Calculations on B20 MnSi with PW91 yield a density of states within about 0.2 eV of the Fermi level of 0.650 states/eV per atom, a spin polarisation near the Fermi level of -41.52 % and a largest spin moment on one atom of 0.933 μB. Experiment gives it an ordered moment of 0.4 μB (B20, for Mn, approximate, low-temperature helical phase).

Calculations on MnPt2CoB2 (Cm) (+1.2% isotropic strain within the (001) plane) with DFT-PBEsol yield a magnetic moment of 0.67 μB/atom.

With WC, we obtain for Ge6O (P-31c) a density of states within about 0.4 eV of the Fermi level of 0.417 states/eV per atom.

Calculations on A-La2O3 (-0.75% isotropic strain within the (10-10) plane) with DFT-PBEsol yield an energy relative to the unstrained cell of 0.799 meV/atom and a mean in-plane stress, positive in tension of -0.967 GPa.

Calculations on LiAg3 (Pm-3m) with r2SCAN+D3(BJ)-ATM yield a volume of 16.2 Å³/atom.

With DFT (LDA), we obtain for NaLaZr2O6 (P4/mmm) (at 6 GPa) a volume of 13.0 Å³/atom.

Calculations on K2TlAlBr6 (Fm-3m) with DFT-PBEsol yield a volume of 34.2 Å³/atom.

Calculations on AgCu3O2 (Cmce) (uniaxial [100] strain of -2%) with PBEsol0 yield a calculated smallest direct gap of 2.513 eV.

Calculations on Ga5AlN6 (P3m1) (+1.6% isotropic strain within the (0001) plane) with DFT-PBEsol yield a volume of 11.5 Å³/atom.

With SevenNet-l3i5 (machine-learned potential), we obtain for ordered Hg0.5Cd0.5BaO2 (P4/mmm) a bulk modulus of 50 GPa.

With PET-OMat-S (machine-learned potential), we obtain for V5CN4 (I4/m) a bulk modulus of 296 GPa.

Calculations on a 2D form of GeSe with DFT-PBEsol (remark: doubtful) yield an ionization potential of 5.99 eV.